| Formula | Space group | Case | lab value | Functional | Remark | Result |
|---|---|---|---|---|---|---|
| BN | - | atomically thin sheet | - | PBE | - | lowest zone-center optical phonon frequency (negative if imaginary) 801.9 1/cm |
| rock-salt LaAs | - | uniaxial [110] strain of +1% | - | optB88-vdW | - | lowest zone-center optical phonon frequency (negative if imaginary) 125.3 1/cm |
| Te2MoO9 | Cmmm | - | - | PET-OMAD-S (machine-learned potential) | - | lowest zone-center optical phonon frequency (negative if imaginary) -416.4 1/cm |
| InSbSe2Te | R3m | - | - | PET-OMAD-S+D3(BJ) (machine-learned potential) | - | lowest zone-center optical phonon frequency (negative if imaginary) 61.54 1/cm |
| Cd$_3$Hg$_3$Se$_2$Te$_4$ | P3m1 | - | - | PET-MAD-S 1.6 (machine-learned potential) | - | lowest zone-center optical phonon frequency (negative if imaginary) 15.13 1/cm |
| rhombohedral double perovskite Ba$_2$BiTaO$_6$ | - | -0.8% isotropic strain within the (0001) plane | - | PBEsol | - | lowest zone-center optical phonon frequency (negative if imaginary) -39.63 1/cm |
| collapsed tetragonal CaFe$_2$As$_2$ | - | under biaxial strain of -2.4% in the (110) plane, other dimensions fixed | - | PET-OMat-S (machine-learned potential) | - | lowest zone-center optical phonon frequency (negative if imaginary) 155.4 1/cm |
| Bi$_2$Te$_3$ | - | atomically thin sheet | - | PBEsol | - | lowest zone-center optical phonon frequency (negative if imaginary) 36.98 1/cm |
| NbWMo2Se8 | Pmm2 | - | - | rev-vdW-DF2 | - | lowest zone-center optical phonon frequency (negative if imaginary) 21.71 1/cm |
| ordered Ge$_{0.25}$Si$_{0.75}$ | P$\bar{4}$m2 | -1% isotropic strain within the (100) plane | - | Tersoff (force field) | - | lowest zone-center optical phonon frequency (negative if imaginary) 207.2 1/cm |
| InAl$_2$As$_2$Bi | P3m1 | - | - | PET-OMAD-S (machine-learned potential) | - | lowest zone-center optical phonon frequency (negative if imaginary) 31.98 1/cm |
| Nb$_3$Mo$_3$CuAl | R3 | - | - | MACE-MPA-0 (machine-learned potential) | - | lowest zone-center optical phonon frequency (negative if imaginary) 106.8 1/cm |
| YTaO$_4$ | Cmmm | - | - | WC | - | lowest zone-center optical phonon frequency (negative if imaginary) -112.5 1/cm |
| LiBiO$_3$ | R$\bar{3}$c | - | - | PBEsol | - | lowest zone-center optical phonon frequency (negative if imaginary) -191.9 1/cm |
| ordered Sn$_{0.1}$Si$_{0.9}$ | R3m | - | - | GFN1-xTB (tight binding) | - | lowest zone-center optical phonon frequency (negative if imaginary) 41.68 1/cm |
| ordered Ga$_{1.5}$Al$_{0.5}$AsBi | Cm | - | - | PBEsol | - | lowest zone-center optical phonon frequency (negative if imaginary) 31.80 1/cm |
| MoSiC$_2$ | P$\bar{4}$m2 | - | - | SevenNet-l3i5 (machine-learned potential) | doubtful: it relaxed to a cell whose proportions differ from the given one's by over 8% | lowest zone-center optical phonon frequency (negative if imaginary) 168.1 1/cm |
| α-Li$_2$O | - | +2.4% isotropic strain within the (001) plane | - | r²SCAN+D3(BJ) | doubtful | lowest zone-center optical phonon frequency (negative if imaginary) 448.4 1/cm |
| TlNa$_2$AgO$_2$ | I4mm | - | - | PBE+D3 | - | lowest zone-center optical phonon frequency (negative if imaginary) 42.20 1/cm |
| ordered Hg$_{0.25}$Zn$_{0.75}$Se | P3m1 | - | - | Stillinger-Weber (force field) | - | lowest zone-center optical phonon frequency (negative if imaginary) 39.03 1/cm |
| D03-ordered Fe$_3$Al | - | - | - | PBE | - | lowest zone-center optical phonon frequency (negative if imaginary) 204.0 1/cm |
| Ni2PBr | P-6m2 | - | - | SevenNet-0 (machine-learned potential) | - | lowest zone-center optical phonon frequency (negative if imaginary) -81.36 1/cm |
| HfSi | Cmmm | - | - | AM05 | - | lowest zone-center optical phonon frequency (negative if imaginary) 100.9 1/cm |
| ordered Sn$_{0.5}$Si$_{0.5}$O$_2$ | Cmmm | uniaxial [001] strain of +1% | - | PBE | - | lowest zone-center optical phonon frequency (negative if imaginary) 145.3 1/cm; mean high-frequency relative permittivity 4.188 |
| wurtzite CdTe | P6$_3$mc | - | - | PW91 | - | lowest zone-center optical phonon frequency (negative if imaginary) 28.46 1/cm |
| BaCl$_2$ | Pnma | -1.2% isotropic strain within the (001) plane | unstrained BaCl2 (α, Pnma): refractive index = 1.736 | PBEsol | - | lowest zone-center optical phonon frequency (negative if imaginary) 35.15 1/cm; mean high-frequency relative permittivity 3.428; directionally averaged long-wavelength refractive index 1.851 |
| ordered Mg$_{0.5}$Hg$_{0.25}$Zn$_{0.25}$Te | Cm | - | - | PBEsol | - | lowest zone-center optical phonon frequency (negative if imaginary) 25.03 1/cm |
| LiMgAuSn | F$\bar{4}$3m | - | - | PBEsol | - | lowest zone-center optical phonon frequency (negative if imaginary) 103.0 1/cm |
| ordered Si$_{0.125}$Ge$_{0.875}$ | P$\bar{4}$3m | under biaxial strain of +2% in the (110) plane, other dimensions fixed | - | r2SCAN | - | lowest zone-center optical phonon frequency (negative if imaginary) 86.10 1/cm |
| δ-TiN | - | uniaxial [001] strain of -1.5% | - | GFN1-xTB (tight binding) | - | lowest zone-center optical phonon frequency (negative if imaginary) 270.4 1/cm |
| ordered In$_{0.5}$Sc$_{0.5}$N | C2/m | - | - | PET-OMAD-S (machine-learned potential) | - | lowest zone-center optical phonon frequency (negative if imaginary) 126.3 1/cm |
| 2H-AgAlO$_2$ | - | +1% isotropic strain within the (0001) plane | - | PBEsol | - | lowest zone-center optical phonon frequency (negative if imaginary) 48.58 1/cm; mean high-frequency relative permittivity 5.888; directionally averaged long-wavelength refractive index 2.426; birefringence Δn (n$_e$ − n$_o$) -0.171 |